{"formula": "tetragonal LuAsO4", "sg": "#141", "xc": "MACE-MPA-0+D3(BJ) (machine-learned potential)", "ΔE_f [eV/atom]": -2.64}
{"formula": "orthorhombic LaIrPd", "sg": "#74", "case": "(001) in-plane biaxial strain of +4.5%", "xc": "vdW-DF", "mean density of states in a window of roughly ±0.2 eV centred on E_F [states/eV per atom]": 0.587}